Computed values

DFT-HSE06 predicts that tetragonal Li$_{2}$O [P4$_{2}$/mnm] has a theoretical smallest direct band-gap energy E$_{g}$,dir of 5.21 eV.
DFT-r2SCAN gives orthorhombic Tb$_{3}$Pd$_{4}$As$_{4}$ [Immm] a cell volume per atom of 18.8 Å^3/atom.
HSEsol gives orthorhombic CsLuHgTe$_{3}$ [Cmcm] a theoretical smallest direct band-gap energy E$_{g}$,dir of 1.61 eV, a theoretical band gap in the presence of spin-orbit coupling of 1.34 eV, a density ρ of 6.91 g/cm³ and a decomposition energy ΔE$_{d}$ (compound minus competing phases) of -12 meV atom⁻¹.
an independent-particle absorption spectrum (r2SCAN, shifted to G0W0's gap) predicts that wurtzite ZnS [P6$_{3}$mc] (gap: G0W0, wavelength: 193, thickness: 500) has a theoretical optical absorption edge minus bandgap of 0.03 eV, a real refractive index (193 nm) of 3.23 and a double refraction for 193 nm light of 0.024. Experimentally, ZnS (phase not stated) has a refractive index of 2.4 (at 532 nm). Experimentally, ZnS (wurtzite, P63mc) has a size of the birefringence of 0.02.
DFT-r2SCAN predicts that trigonal VBO$_{4}$ [P3$_{1}$21] has a density ρ of 2.94 g/cm³, a decomposition energy ΔE$_{d}$ (compound minus competing phases) of 6 meV atom⁻¹ and an E$_{coh}$ of 6.17 eV atom⁻¹.
r2SCAN+rVV10, at 300 K with vibrations gives rhombohedral Ag$_{2}$Sc$_{3}$AsTe$_{4}$ [R$\bar{3}$m] a mean atomic volume at room temperature (r²SCAN, lattice vibrations included) of 25.12 Å^3/atom.
r2SCANh predicts that SrTeO3 [C2/c] has a theoretical E$_{gap}$ of 4.07 eV.
r2SCAN+rVV10 predicts that IrTe3 [Pnnm] has a cell volume per atom of 25.8 Å^3/atom.
HSE06+D3 gives tetragonal AuGaTe$_{2}$ [I$\bar{4}$2d] a magnetic moment per atom of 0.00 μ_B/atom.
HSE06 with spin-orbit coupling where it matters, at 300 K gives orthorhombic Li$_{2}$ZnTe$_{2}$ [Fdd2] (carriers: both) an electron density-of-states effective mass (HSE06) of 0.49 m0 and a hole density-of-states effective mass (HSE06) of 0.64 m0.
DFT-r2SCAN gives monoclinic Gd$_{2}$Si$_{2}$O$_{7}$ [C2/m] a G-modulus of 55 GPa and an E of 146 GPa.
perturbation theory (r2SCAN) predicts that cubic Ag$_{3}$Ge$_{5}$P$_{6}$ [I$\bar{4}$3m] (temperature: 900, bands: hse06, carriers: holes, doping: 19) has an electronic contribution to the dielectric constant as entered in AMSET of 15.9.
r2SCAN+rVV10 gives trigonal In$_{7}$Se$_{2}$S$_{7}$ [P3m1] a reflectivity difference ΔR between polarisations at λ = 555 nm of 2 points.
DFT-r2SCAN predicts that tetragonal ZnBeTe$_{2}$ [I$\bar{4}$2d] has a cell volume per atom of 25.5 Å^3/atom.
Boltzmann equation in PET-MAD, on a structure that the potential relaxed and DFT didn't gives Na4CaC3N6 [Im-3m] (temperature: 300) an average phonon linewidth as a percentage of frequency at room temperature from a BTE calculation with a machine learning potential (MLP) of 11.74 %.
r2SCAN+rVV10 predicts that the (21-30) surface of Nd2YIn3O9 [P63cm] has a specific surface energy of 1.22 J m-2.
DFT-r2SCAN gives tetragonal ZrZnGa$_{4}$Al$_{10}$ [P4/mmm] a phonon-limited resistivity along the most conductive direction at room temperature of 7.96 uOhm cm, a resistivity anisotropy ρ$_{max}$/ρ$_{min}$ of 2.65, a ρ$_{ph}$(77 K) from Ziman's formula with r2SCAN of 1.41 uOhm cm, a temperature coefficient of resistivity (TCR) due to electron-phonon scattering at room temperature, calculated with r2SCAN of 0.374 % per K, a τ$_{Drude}$ (300 K, r2SCAN) of 9.8 fs and a r2SCAN plasma frequency of 7.06 eV.
DFT-r2SCAN gives orthorhombic FeGe [Pnma] a density ρ of 7.73 g/cm³, a decomposition energy ΔE$_{d}$ (compound minus competing phases) of 111 meV atom⁻¹, an E$_{coh}$ of 4.21 eV atom⁻¹ and a D(E$_{F}$) of 0.33 per eV per atom.
DFT-r2SCAN predicts that α-TeO$_{2}$ has a magnetic moment per atom of 0.00 μ_B/atom.
r2SCAN+U gives the monoclinic NiV$_{2}$O$_{6}$(100) surface [P2$_{1}$/c] a specific surface energy of 0.75 J m-2.
r2SCAN+D4 predicts that the orthorhombic HgS(410) surface [Pnma] has a specific surface energy of 0.27 J m-2.
DFT-r2SCAN gives the rhombohedral Sc$_{4}$Zr$_{5}$(01$\bar{1}$2) surface [R$\bar{3}$m] a specific surface energy of 1.53 J m-2.
Boltzmann equation in r2SCAN+rVV10 gives trigonal MoSeS [P$\bar{3}$m1] a wave-like tunneling fraction of the lattice thermal conductivity at room temperature from the Boltzmann transport equation with r2SCAN of 0.00 %, a ratio of maximum to minimum directional lattice thermal conductivity at room temperature from the Boltzmann transport equation with the r2SCAN functional of 38.64, a κ$_{lat}$ along the lowest-conductivity axis (T = 300 K, BTE, r²SCAN) of 1.69 W/m·K, an average phonon linewidth-to-frequency ratio at room temperature from the Boltzmann transport equation with r2SCAN of 0.30 % and an average κ$_{lat}$ (r2SCAN+vdW, 300 K) of 44.1 W/m·K.
DFT-HSE06 gives triclinic PbBi$_{6}$O$_{12}$ [P$\bar{1}$] a theoretical E$_{gap}$ of 1.86 eV.
DFT-r2SCAN predicts that tetragonal Al$_{2}$WO$_{6}$ [P4$_{2}$/mnm] (temperature: 300, grain: 20) has a κ$_{L}$ along the highest-κ direction at room temperature (r2SCAN, BTE) of 14.65 W/m·K, an isotropic average of the lattice thermal conductivity tensor at room temperature without isotopic disorder (phonon Boltzmann equation, r2SCAN meta-GGA) of 14.19 W/m·K, a 4ph scattering rate Γ$_{4ph}$ normalised by the total rate for heat-carrying modes at room temperature (BTE with r2SCAN force constants) of 3.4 %, a Λ$_{50}$ at room temperature (phonon BTE, r2SCAN) of 59.6 nm, a r2SCAN phonon thermal conductivity in the a direction at room temperature from Boltzmann transport theory of 14.65 W/m·K and a b-axis lattice thermal conductivity at room temperature from the Boltzmann transport equation with r2SCAN of 14.65 W/m·K.
the bands' velocities (r2SCAN, with PBEsol's spin-orbit correction) gives hexagonal Ti$_{2}$SnB [P6$_{3}$/mmc] (spin-orbit: if heavy) a r2SCAN plasma frequency of 3.92 eV.
DFT-HSE06 gives orthorhombic NiIr$_{2}$ [Pnma] (remark: the magnetic order is undecided) a largest atomic magnetic moment of 1.10 μB, a magnetization of 0.51 T and a ferromagnetic stabilization energy relative to the lowest competing magnetic order of 40 meV per magnetic atom.
Meep, on r2SCAN with the gap of HSE06 predicts that Nd2Cd6S9 [P-31m] has an extinction ratio of the wire grid at 193 nm of 39.1 dB and a TM transmittance of the wire-grid polarizer at 193 nm of 26 %.
DFT-r2SCAN predicts that rhombohedral Fr$_{2}$Cs$_{2}$Se [R$\bar{3}$m] has a density ρ of 3.48 g/cm³, a decomposition energy ΔE$_{d}$ (compound minus competing phases) of 61 meV atom⁻¹ and a D(E$_{F}$) of 0.57 per eV per atom.
r2SCAN+rVV10 predicts that γ-SnF$_{2}$ [P4$_{1}$2$_{1}$2] has a theoretical E$_{gap}$ of 3.60 eV.
G0W0 with spin-orbit coupling gives triclinic NbWONI$_{4}$ [P1] a theoretical E$_{gap}$ of 2.27 eV.
SCAN gives triclinic CaLaSn$_{2}$SiP$_{3}$S$_{12}$ [P1] a cell volume per atom of 23.1 Å^3/atom.